Computed values

orthorhombic Mg$_3$Ti$_2$O$_7$ (Cmc2$_1$), -1.2% isotropic strain within the (001) plane by GGA-PBEsol -> harmonic mean of the directional hole effective masses 0.976 m_e, E$_{strained}$ − E$_{unstrained}$ 2.968 meV atom⁻¹, avg. in-plane stress (+ = tension) -3.691 GPa
HfZrN2 (P-6m2), on the lattice of HfTiN2 by GGA-PBE (remark: doubtful) -> average electron speed at the Fermi level 5.229 10⁵ m/s
rhombohedral YSc$_2$AlN$_4$ (R3m) by PET-MAD-S 1.6 (machine-learned potential) -> volume per atom 11.3 Å³ per atom
chalcopyrite AgGaTe$_2$ by PBEsol+D3 -> calculated min. direct gap 0.331 eV; vs observed: band gap = 1.31 eV (chalcopyrite, 300 K, direct)
tetragonal SnSi$_2$Ge$_3$ (I-4m2) by MACE-MPA-0 (machine-learned potential) -> B$_0$ 64 GPa
zinc-blende ZnS (F-43m) by GGA-PBE -> harmonic mean of the directional hole effective masses 0.364 m_e; vs observed: hole mass = 0.59 m_e (zincblende, 300 K)
tetragonal RuPdNi$_2$Si$_8$ (P4/mmm) by GGA-PBE -> E$_{form}$ -0.33 eV/atom
trigonal W$_2$MoO$_9$ (P-3m1) by r2SCAN meta-GGA (remark: doubtful) -> m$_e$* 0.24 m_e